First-principles data

diffusion of the pair of substitutional Si and a vacancy on Ti sites along the Σ3 (111)[1-10] symmetric tilt grain boundary in rock-salt TiN by GGA-PBEsol (remark: not checked against measurements) -> energy change on moving the defect from bulk TiN to the boundary (negative if energetically favourable) 0.07 eV